DFT results

Al3InN3Sb in P3m1 by DFT-HSE06 → calculated energy band gap 0.00 eV
ordered MnCo2Si0.5Ge0.5 in P4/mmm, biaxial ε_∥ = +1%, (001) plane by DFT-r2SCAN → calculated energy band gap 0.00 eV
Pt2TiSe3Te3 in P3m1, constrained to the HfPt2Se3Te3 lattice by rVV10 → calculated energy band gap 0.00 eV
ordered Hg0.75Zn0.25S0.5Se0.5 in Cmm2 by DFT (LDA) → calculated energy band gap 0.00 eV
InAl4Sb2As3 in I-4m2 by r²SCANh+SOC → calculated energy band gap 1.39 eV
ordered Zr0.75Ti0.25O2 in P-43m by DD-r²SCANH → calculated energy band gap 5.58 eV
C2N2Te in Cmce, at 3 GPa by PBE0-1/3 → calculated energy band gap 5.26 eV
ZnCoBa2O2S2 in P3m1 by PBEsol+DMFT → calculated energy band gap 2.51 eV
TaAs in Pnma by MGGAC → calculated energy band gap 0.00 eV
ScCuMg2S4 in Pmm2 by DD-RSH-CAM → calculated energy band gap 2.42 eV
tetragonal caesium lead bromide, -1% [001] uniaxial strain by DFT-HSE06 → calculated energy band gap 2.52 eV
SnTi3 in Pm-3m, biaxial ε_∥ = +0.8%, (001) plane by DFT-HSE06 → calculated energy band gap 0.00 eV
AlCd3Ni4 in I4/mmm, constrained to the Pd4Cd3Al lattice by PBEsol+DMFT → calculated energy band gap 0.00 eV
Nb2WS4Se2 in P3m1, biaxial ε_∥ = +4.5%, (0001) plane by LAK → calculated energy band gap 0.00 eV
Zn3SbI3 in Pm by DFT-HSE06 → calculated energy band gap 1.85 eV
Cd2MgSe3 in P3m1 by HSE06@PBE → calculated energy band gap 1.87 eV